Calculated properties

Formula; Symmetry; Case; Functional; Result
Mo3Si (trimolybdenum silicide); Pm-3n, no. 223; Cr_Si center; RPBE on r2SCAN geometries; magnetic moment on the Cr atom 1.69 μ_B
W2C (ditungsten carbide); P-31m, no. 162; vacancy-mediated migration of chromium, on W's site, paired with a vacancy of W; optB86b-vdW on r2SCAN geometries; m_Cr at the TS 0 μ_B
Ta (tantalum); P42/mnm, no. 136; Cr_Ta center, the lowest of the inequivalent sites; optB86b-vdW on r2SCAN geometries; magnetic moment on the Cr atom 0 μ_B
Os; P63/mmc; Cr migration by the vacancy mechanism, on Os's site, paired with a vacancy of Os; PBEsol on r2SCAN geometries; m_Cr at the TS 0 μ_B
Ni2Si (dinickel silicide); Pnma, no. 62; migration of the chromium interstitial, axes b < a < c; optB86b-vdW on r2SCAN geometries; m_Cr at the TS 1.27 μ_B
Hf (hafnium); P63/mmc, no. 194; Cr_i center; PBEsol on r2SCAN geometries; magnetic moment on the Cr atom 0 μ_B
Ti3SiC2; P63/mmc; Cr migration by the vacancy mechanism, on Si's site, paired with a vacancy of Si; optB86b-vdW on r2SCAN geometries; m_Cr, lowest-energy state 1.89 μ_B